Simulation summary

HgGa2S2Se2 in C2, neutral gallium vacancy (site 2 of 2), simulation box of 35 atoms by HSEsol (remark: doubtful) → calculated widest gap near the Fermi level 1.135 eV
CaRh4P3 in P4/mmm, neutral P-on-Ca antisite, 32-atom cell, from the pure elements by SCAN (remark: doubtful: it includes the strain energy of another functional's geometry) → defect formation energy 4.09 eV
Sc2AsS in R-3m by optB86b-vdW → density of states within about 0.2 eV of the Fermi level 0.398 states/eV per atom, mean Fermi velocity 5.887 10⁵ m/s
YPd6Ga4 in P-6m2 by DFT-HSE06 → density of states within about 0.4 eV of the Fermi level 0.336 states/eV per atom
ZnAl5 in P2/m by MS0 → density of states within about 0.4 eV of the Fermi level 0.350 states/eV per atom
Rb2TeN2 in C2/c by DFT (LDA) → calculated widest gap near the Fermi level 1.598 eV, calculated gap between filled and empty levels 1.598 eV
VNiGe in P21/m by vdW-DF3-opt2 → density of states within about 0.2 eV of the Fermi level 0.591 states/eV per atom
Sc3Rh2Pt in P4/mmm, titanium-for-scandium substitution (next to 4 Pt and 4 Rh), dopant: Ti, 16.7% by DFT-PBEsol → density of states within about 0.4 eV of the Fermi level 0.723 states/eV per atom
RbTlBr3 in R-3, zinc-for-thallium substitution (site 1 of 2), 1 of 6 replaced by PET-OMAD-S (machine-learned potential) → substitution energy -0.37 eV
MgZrIn6 in P4/mmm by DFT-r2SCAN → density of states within about 0.4 eV of the Fermi level 0.428 states/eV per atom
Ba2Ti5O9 in P4/mmm, Sr substituting for Ba, 1 in 4 by PET-OMAD-S (machine-learned potential) → substitution energy -0.10 eV
HfZrGe2 in R-3m, neutral Zr vacancy, 28-atom cell by vdW-DF3-opt1 → density of states within about 0.4 eV of the Fermi level 0.369 states/eV per atom
WTaAs3 in C2/m, (100) surface, 16.6 Å film by DFT-HSE06 → density of states within about 0.2 eV of the Fermi level 0.350 states/eV per atom
La8PtAu2 in C2/m, (110) surface, 15.0 Å film by DFT-HSE06 (remark: doubtful: it includes the strain energy of another functional's geometry) → surface energy 0.82 J/m2
HoBi2O4Cl in P4/mmm, calcium-for-holmium substitution, 1 of 4 replaced by DFT-r2SCAN (remark: doubtful: the cell isn't fully relaxed) → net spin moment of the cell 11.93 μB, largest spin moment on one atom 4.023 μB
(0 1 0)-oriented Zr2RhAu6 surface in C2/m, d_slab = 5.8 Å by SCAN+rVV10 (remark: doubtful: it includes the strain energy of another functional's geometry) → surface energy 1.87 J/m2
(0 0 1)-oriented Sc2SbS surface in Pnma, d_slab = 6.5 Å by vdW-DF-cx → work function 1.52 eV
Sc2Se2Te in Immm by HSEsol → mean electron mass 0.51 m_e
USbBi in P4/nmm by DFT-PBEsol → density of states within about 0.4 eV of the Fermi level 2.265 states/eV per atom, spin polarisation near the Fermi level 77.12 %, largest spin moment on one atom 1.944 μB
theta-Al2O3 in C2/m, Er substituting for Al (4-fold site), 1 in 24 by DFT-r2SCAN → net spin moment of the cell 3 μB, largest spin moment on one atom 2.931 μB
K4Zr5O12 in P-3m1, barium-for-potassium substitution (site 2 of 2), 1 of 8 replaced by r²SCAN+D3(BJ) → substitution energy -0.65 eV
PbO2 in Pnma, Cd substituting for Pb, 6.25% Cd by HSE12s → density of states within about 0.4 eV of the Fermi level 0.141 states/eV per atom
SrAl, thin (11-20)-oriented layer, ~9 Å thick, outermost Al replaced by In by DFT-PBEsol → density of states within about 0.2 eV of the Fermi level 1.088 states/eV per atom
In4Ga3As3Sb4 in P1, cadmium-for-indium substitution (site 1 of 4), 1 of 8 replaced by DFT (LDA) → calculated gap between filled and empty levels 0.000 eV